Compound	Space group	System	Method	Remark	Result
Rb₂K₂CdP₂ (rubidium potassium cadmium phosphide)	R3̄m	(112̄0) facet, 14.5 Å film	r²SCAN	-	calculated band gap 0.72 eV
InGa3Al2As6	C2	(100) surface, 6.1 Å film	GGA-PBEsol	-	surface energy 0.77 J/m2
RbCdIrCl₆ (rubidium cadmium iridium chloride)	P312	(112̄0) facet, 6.5 Å film	HSE	-	calculated smallest direct gap 2.420 eV
Nb₂Ir₆Al₃Si (niobium iridium aluminum silicide)	I4mm	-	GAM	-	formation energy -0.85 eV/atom
Na₂CaPbCl₆ (sodium calcium lead chloride)	R3	selenium incorporated on the chlorine sublattice (SeCl) (site 2 of 2), 1 in 18	GGA-PBEsol	-	substitution energy 3.09 eV
CuO₂Br	-	(112̄0) surface slab, about 9 Å thick (on the ordered crystal's own axes), with Ag for the outermost Cu	r²SCAN	-	density of states within about 0.2 eV of the Fermi level 0.661 states/eV per atom
MgHfAs₂ (magnesium hafnium arsenide)	R3̄m	(101̄0) facet, 6.6 Å film	TM	-	density of states within about 0.2 eV of the Fermi level 0.397 states/eV per atom
V₄Rh₅ intermetallic	I4/mmm	-	r²SCAN	-	calculated band gap 0.00 eV
NbTi2SiC4	Pm	-	GGA-PBEsol	doubtful: the cells may differ in a second way, such as a distortion that only some of them made, so their differences needn't come from the stated change	density of states within about 0.4 eV of the Fermi level 0.368 states/eV per atom
AgSn₄ intermetallic	Ccce	-	vdW-DF	-	density of states within about 0.4 eV of the Fermi level 0.497 states/eV per atom
MgV2O2F8	C2/m	sheet, 2 layers	r2SCAN+rVV10	-	cleavage energy 0.17 J/m2
In2Ga2Al2N3AsP2	P1	-	HSE	-	density of states within about 0.4 eV of the Fermi level 0.064 states/eV per atom
ZrP₂O₆F₂	P3̄m1	-	rev-vdW-DF2	doubtful	hole mass (harmonic mean over directions) 2.245 m_e
Cu2ZnSnS4	Pmn21	Ag substituting for Zn, 1 in 4	r²SCAN	-	substitution energy 1.62 eV
In₈P₆AsSb	Pm	neutral antimony-on-indium antisite (SbIn) (site 3 of 8), 32-atom cell, from the pure elements	mBEEF	doubtful: it includes the strain energy of another functional's geometry	formation energy 1.93 eV
Ba2CuO3	Immm	(100) surface, 7.5 Å film	HSE	doubtful: it includes the strain energy of another functional's geometry	surface energy 0.93 J/m2
Te₂As₂S	P1̄	ultrathin sheet, 2 layers	LDA	-	calculated band gap 0.25 eV
CaMg8Y3	P3m1	La substituting for Y (next to 3 Ca, 12 Mg and 1 Y), 1 in 9	BLYP	-	density of states within about 0.4 eV of the Fermi level 0.993 states/eV per atom
Co2NiCu	P3m1	-	HSE	-	calculated band gap 0.00 eV
MgY3Cu8	Cm	-	r²SCAN	-	lattice constant a 8.912 Å; lattice constant b 5.145 Å; lattice constant c 8.948 Å
BaPdAg₂Ga₄ intermetallic	R3̄m	(101̄0) facet, 6.3 Å film	GGA-PBEsol	-	work function 3.76 eV
SrPdPO5	C2/c	neutral Li interstitial, 32-atom cell, from the pure elements	GGA-PBEsol	-	formation energy -2.77 eV
Ti3Ni5	P4/mmm	-	r2SCAN+rVV10	-	formation energy -0.41 eV/atom
Ti3RuZn2	-	(101) film, about 9 Å thick ({310} on the underlying cubic axes), with Nb for the outermost Ti	HSE	-	magnetic moment 0.13 μB/atom